DFT results

Within LDA, Ag4 Pd1 Pt1 Y6 in I4/mmm (remark: doubtful: it includes the strain energy of another functional's geometry) is found to have an energy of mixing from Y3PdAg2 and Y3PtAg2 in the P4/mmm structure of -3.440 meV/atom.